Simulation summary

Task: estimate the PBEsol (partly with r2SCAN force constants) + T-matrix and Boltzmann transport result for the magnesium interstitial (Mg_i) in ZnInGaO4 (R3m) (ordered cell, q = +2, no phonon-electron scattering, n_def = 1e20 cm⁻³, isotropic average) (remark: the same calculation in r2SCAN missed its lab check on dopants that give free carriers; the defect's scattering is probably a little low; the real, disordered material conducts heat much less well).
Answer: lattice thermal conductivity at 300 K (free paths limited by boundaries to 20 nm) 4.33 W/(m K), lattice thermal conductivity at 300 K (free paths limited by boundaries to 100 nm) 7.19 W/(m K) and lattice thermal conductivity at 300 K (free paths limited by boundaries to 1000 nm) 12.5 W/(m K)

Task: estimate the r2SCAN+rVV10 result for BCl3 on a-SiO2 with 2.1 OSiMe3 and 2.1 OH per nm² (molecularly adsorbed at 0.69 per nm²) (remark: distant slab atoms move, so it may depend on the cell's size; one small patch, and a learned potential made the glass; the surface is metastable, as it has a lower form; at best metastable, as a reacted form is lower in r2SCAN+rVV10).
Answer: deformation energy of the surface 0.44 eV, deformation energy of the adsorbate 1.09 eV, interaction energy of the deformed adsorbate and surface -2.25 eV, nonlocal dispersion term of the adsorption energy -0.42 eV, zero-point energy change on adsorption 0.03 eV and highest harmonic wavenumber of the adsorbate 804 cm-1

Task: estimate the r2SCAN-D4/SMD//B3LYP-D4 result for Si(OSiH3)3–OH + H3O⁺(aq) (Si–O acid hydrolysis, SiO2 cluster model) (plus 3 explicit H2O, etchant conc. 1 M, proceeding associatively) (remark: this method missed its lab check; probably too high, as the hydronium must stay beside the bond).
Answer: Gibbs energy of the reactant complex relative to the separated reactants (25 °C) 31.8 kJ/mol, Gibbs energy of the intermediate relative to the separated reactants (adduct, 25 °C) 74.2 kJ/mol, Gibbs energy of the second transition state relative to the separated reactants (Si-O breaks, 25 °C) 79.7 kJ/mol and Gibbs energy of the product complex relative to the separated reactants (25 °C) 33.7 kJ/mol

Task: estimate the PBEsol (partly with r2SCAN force constants) + T-matrix and Boltzmann transport result for nickel replacing carbon (Ni_C) in β-SiC (neutral, defect concentration 1 × 10²⁰ cm⁻³) (remark: the same calculation in r2SCAN missed its lab check; may not be converged in the phonon mesh; from a small supercell, whose images affect the defect strongly; the force constants are rough).
Answer: reduction of the lattice thermal conductivity at 300 K 76 % and added thermal resistivity at 300 K 6.6 m K/kW

Q: What does HSE06 give for yttrium replacing calcium (Y_Ca) in CaF2 (Fm-3m) (remark: this method missed its lab check on levels)?
A: The emission width at 300 K (hole capture at charge 0) is 0.77 eV.

Q: What does ωB97M-V/SMD//B3LYP-D4 give for the aqueous cleavage of the Si-N bond of Si(NHSiH3)2(NH2)-NHSiH3 (a cluster model of silicon nitride) by water (helped by H3PO4) (3 further explicit waters, etchant at 1 mol/L, associative path) (remark: this method missed its lab check; probably overstates the barrier, as another protonated group would leave first; another path, with a much lower barrier, may be taken instead; ωB97M-V's Si-N barriers are far below those from measured etch rates)?
A: The Gibbs energy barrier at 25 °C (largest rise from the reactants or any minimum reached first, even off the path) is 52.1 kJ/mol, the log10 of the Eyring rate per bond in s⁻¹ (25 °C, 1 mol/L of etchant) is 3.7 and the log10 of the second-order Eyring rate constant per bond in L mol⁻¹ s⁻¹ (25 °C, dilute limit) is 7.1.

Q: What does r2SCAN+rVV10 give for TiCl4 on AlN(10-10) with every top Al capped by one NH2 and every top N capped by one H (molecularly adsorbed at 1.08 per nm²) (remark: not checked against measurements)?
A: The adsorption energy (negative if bound) is -1.71 eV.

Q: What does r2SCAN+rVV10 give for the etch step (*Ge)2(*GeCl)SiCl + Cl(g) → (*Ge)2SiCl2 + *GeCl• (Cl• breaking the Si-Ge dimer bond, from the Si side; Ge in place of three of the site's Si neighbours) on Si(100)-(2×1):Cl with one Cl on each dimer atom (1.18 nm^2 surface supercell) (remark: this method missed its lab check on barriers; a structure isn't fully relaxed; its electronic state is in doubt; other bonds change too; semilocal DFT tends to lower or remove radicals' barriers; the etchant has already bound at the start; the saddle may be that of another motion)?
A: The activation barrier (from an intermediate) is 0.36 eV.

Task: estimate the r2SCAN+rVV10 result for atomic O adsorbed on a free monolayer of WS2 (coverage 0.72 per nm²) (remark: not checked against measurements).
Answer: adsorption energy (negative if bound) -3.25 eV and adsorption energy (against half a free O2 molecule) -0.42 eV

Task: estimate the PBEsol ΔSCF on r2SCAN+rVV10 geometries result for a surface O atom (bonded to H and Zr; accepting an H bond from O; 0.4 Å above the adsorbate-free surface's top heavy atom) beside intact adsorbed SiMe3(NMe2) on ZrO2(-111) (monoclinic, hydroxylated, bridging OH at 4.5 nm⁻²) (areal coverage of 0.75 per square nanometer) (remark: its lab check passed, but had no case like this; a bond of the surface opens).
Answer: core-level O 1s binding energy (from the vacuum level of the adsorbate-free surface, calibrated to one measured line) 535.41 eV and core-level O 1s binding-energy shift (relative to the substrate's own line) 0.58 eV

Task: estimate the ωB97M(2)//PBE0-D3(BJ) result for the gas-phase reaction Y(NMe2)3 + NH3 → Y(NH2)(NMe2)2 + HNMe2 (remark: not checked against measurements; the saddle lies below the separated products; the reactants first form a complex; the barrier from the reactants' complex may be much higher).
Answer: activation enthalpy at 298 K (one step, from separated reactants) -55.3 kJ/mol

Q: What does r2SCAN ΔSCF on r2SCAN+rVV10 geometries give for a C atom (in C12H33HfN4; bonded to 3 H and N; one of 4 alike) of reacted Hf(NEtMe)4 (turned into C12H33HfN4 (with H from the slab, on O)) on amorphous Al2O3 with a surface OH density of 7.2 nm⁻² (areal coverage of 0.45 per square nanometer) (remark: its lab check passed, but had no case like this; one small patch, and a learned potential made the glass; the surface is metastable, as it has a lower form; other products may be lower)?
A: The core-level C 1s binding energy (from the vacuum level of the adsorbate-free surface, calibrated to one measured line) is 290.63 eV.

Task: estimate the optB88-vdW//rev-vdW-DF2 result for the reaction cyclo[CCCHCHCH]* → CHCHCHCC* on Ni/Si-terminated NiSi(111) precovered with 13.0 Si per nm² (cell cross-section 1.16 nm^2) (remark: the same calculation in rev-vdW-DF2 missed its lab check on clean surfaces' barriers; the surface itself rearranges).
Answer: activation barrier from the adsorbed reactant 2.06 eV, reverse activation barrier from the adsorbed product 1.04 eV and energy of the transition state less that on the clean surface, both relative to the gas 0.02 eV

Q: What does HSE06 give for Na on Mg's site next to a vacancy of Mg in MgO (Fm-3m) (in its lowest form at each charge) (remark: the supercell may bias an open shell's anisotropy; not checked against measurements)?
A: The change in formation energy at a hydrostatic volume change of -1.5% (charge 0) is 115 meV, the change in formation energy at a hydrostatic volume change of +1.5% (charge 0) is -122 meV, the change in formation energy at -2% biaxial strain in the (001) plane in the most favourable orientation (charge 0) is 172 meV, the change in formation energy at +2% biaxial strain in the (001) plane in the most favourable orientation (charge 0) is -262 meV, the change in formation energy at -1% strain under uniaxial stress along [110] in the most favourable orientation (charge 0) is 18 meV and the change in formation energy at +1% strain under uniaxial stress along [110] in the most favourable orientation (charge 0) is -69 meV.

Q: What does transition-state theory on r2SCAN+rVV10 give for the reaction Ru(cymene)(chd) → C16H21Ru* + H* (by C-H scission; Ru(cymene)(chd) = (1,3-cyclohexadiene)(p-cymene)ruthenium) at a full inhibitor layer of acetylacetone (enol) (bound by Hacac → C5H7O2* + ½ H2; 2.5 per nm²) on bare Ru(0001) surface (1.57 nm² slab cell, gas phase at 10 Pa) (remark: not checked against measurements; a spectator ligand has slipped on or left its metal; other bonds change too; the inhibitors move aside, over an unknown barrier; with estimated vibrations)?
A: The log10 of the reverse rate constant in s⁻¹ (250 °C) is 1.4.

Task: estimate the r2SCAN+rVV10 result for polar orthorhombic (Pca21) HfO2 with Y on 6.25% of the cation sites, compensating vacancies on 1.56% of the O sites and uncompensated vacancies on 3.12% of the O sites (stress-free, one quasi-random Hf30Y2O61 cell, lowest unconstrained path found for polarization reversal in 32 formula units) (remark: not checked against measurements; an electronic state is unsure; the saddle is unconfirmed; a path that begins at a vacancy wasn't tried).
Answer: switching barrier 51.4 meV per formula unit